crystal  space group  system  functional  result  experiment
BaAl(BO₃)F₂  #176  -  diffusion Monte Carlo on cohesion (with LDA's fixed nodes, against r²SCAN)  DMC correction to the cohesive energy -0.06 eV/atom  -
MnP-type NiSi  Pnma  (012) surface, no spin  r2SCAN  work function 4.67 eV  NiSi (Pnma): work function 4.84 eV (approximate value)
MnFe₄  #69  (110) surface  r2SCAN  surface energy 2.27 J m⁻²  -
GeSi₂O₆  #5  -  r2SCAN  magnetic moment 0.00 μB per atom  -